We ran hybrid DFT (HSE06) on the (110) cubic Sr<sub>2</sub>Si surface (space group Fm-3m) (Sr<sub>2</sub>Si termination above Sr<sub>2</sub>Si, from the bulk band edges) and found that its ionization potential is 3.35 eV.
We ran DFT (r2SCAN) on the (010) ReMnSr<sub>2</sub>O<sub>6</sub> double perovskite surface (O termination above O) and found that its scalar surface stress ½ Tr f (positive if tensile) is 0.6 N/m.
When the (001) BaB<sub>4</sub>O<sub>7</sub> surface (space group Pnma) (4 O termination above BaB<sub>4</sub>O<sub>3</sub>) is calculated with DFT (r2SCAN), the surface energy γ is 0.81 J/m^2.
We ran r2SCAN+rVV10 on the (100) surface of BaZn2Sb2 (space group Pnma) (ending in Ba over Sb) and found that its scalar surface stress ½ Tr f (positive if tensile) is 0.0 N/m.